{"compound": "trigonal K3CuCr2O8", "space_group": "P-3m1, No. 164", "method": "r2SCAN meta-GGA", "calculated direct gap E_g,dir [eV]": 1.199}